Computed values

trigonal O8Si3Zr (P3m1)
functional: r2SCAN meta-GGA
remark: doubtful
E_form: -3.1 eV per atom

monoclinic AlCd2GaO8Sc2 (Pm)
functional: MACE-MPA-0 (machine-learned potential)
E_form: -2.5 eV per atom